First-principles data

1. surface dissociation step CH3O* + * → CH3* + O* on Hf/N-terminated HfN(100): harmonic transition-state theory on optB88-vdW//rev-vdW-DF2 (remark: the same calculation in rev-vdW-DF2 missed its lab check on barriers) log10(kf/s⁻¹) at 200 °C -7.4, log10(kf/s⁻¹) at 300 °C -4.0, log10(kf/s⁻¹) at 400 °C -1.6, 300 °C reverse rate constant per site at unit coverages, log10(k/s⁻¹) -10.4
2. SiN(CH3)2* + H* → HN(CH3)2* + Si* step on the Co/Si-terminated (110) facet of CoSi2: rev-vdW-DF2 (remark: the saddle is only one stage's, and another may be higher; DFT didn't follow the whole path) r(N···Si) of the scissile bond in the transition structure 3.06 angstrom, length of the forming N-H bond in the transition state 1.02 angstrom, TS imaginary mode frequency with a frozen slab (absolute value) 109 cm^-1, net Bader charge of the adsorbate at the transition state 0.26 e, ZPE correction to the forward barrier 0.11 eV